phonons alone in PBEsol, at 300 K gives Zr2InN (space group P63/mmc) an electron MFP at 300 K of 7.8 nm.
phonons alone in PBEsol, at 300 K gives B2 RhAl (space group Pm-3m) an electron MFP at 300 K of 54.9 nm.
phonons alone in PBEsol, at 300 K predicts that BaAl2H2 (space group P-3m1) has an electron MFP at 300 K of 42.5 nm.
phonons alone in PBEsol, at 300 K gives ScPtZn (space group Cmcm) an electron MFP at 300 K of 9.8 nm.
phonons alone in PBEsol, at 300 K gives lanthanum nickel carbide (space group Cc) an electron MFP at 300 K of 3.3 nm.
phonons alone in PBEsol, at 300 K gives germanium triphosphide (space group R-3m) an electron MFP at 300 K of 10.3 nm.
phonons alone in PBEsol, at 300 K predicts that LiBaSn3 (space group I4mm) has an electron MFP at 300 K of 8.5 nm.
phonons alone in PBEsol, at 300 K predicts that ordered Zr0.75Ti0.25N (space group Pm-3m) has an electron MFP at 300 K of 4.1 nm.
phonons alone in PBEsol, at 300 K predicts that ScHfBeAl3 (space group R-3m) has an electron MFP at 300 K of 4.2 nm.
phonons alone in PBEsol, at 300 K predicts that ScWTcOs (space group F-43m) has an electron MFP at 300 K of 43.2 nm.
phonons alone in PBEsol, at 300 K predicts that hafnium monohydride (space group R-3m) has an electron MFP at 300 K of 4.0 nm.
phonons alone in r²SCAN, at 300 K gives Heusler LuPd2In (space group Fm-3m) an electron MFP at 300 K of 7.3 nm.
phonons alone in PBEsol, at 300 K gives dimolybdenum nitride (space group P63/mmc) an electron MFP at 300 K of 2.9 nm.
phonons alone in PBEsol, at 300 K gives ZrNbTlC (space group P-6m2) an electron MFP at 300 K of 9.3 nm.
phonons alone in PBEsol, at 300 K predicts that LiLaSb2 (space group P4/nmm) has an electron MFP at 300 K of 8.5 nm.
phonons alone in PBEsol, at 300 K predicts that MgBeSi (space group P4/nmm) has an electron MFP at 300 K of 6.3 nm.
phonons alone in PBEsol, at 300 K predicts that fluorite-type platinum dialuminide has an electron MFP at 300 K of 13.4 nm.
phonons alone in PBEsol, at 300 K predicts that BaAg2Ge2 (space group I4/mmm) has an electron MFP at 300 K of 10.1 nm.
phonons alone in PBEsol, at 300 K gives BaZnSn3 (space group I4mm) an electron MFP at 300 K of 8.2 nm.
phonons alone in PBEsol, at 300 K predicts that ordered ThSb0.5As0.5 (space group R-3m) has an electron MFP at 300 K of 9.0 nm.
phonons alone in PBEsol, at 300 K predicts that LiIrSi4 (space group I4/mcm) has an electron MFP at 300 K of 26.6 nm.
phonons alone in PBEsol, at 300 K gives ThTcSi (space group P4/nmm) an electron MFP at 300 K of 3.5 nm.
phonons alone in PBEsol, at 300 K predicts that La2Ni2Te (space group P-6m2) has an electron MFP at 300 K of 2.2 nm.
phonons alone in PBEsol, at 300 K predicts that LuAuGe (space group P63mc) has an electron MFP at 300 K of 18.6 nm.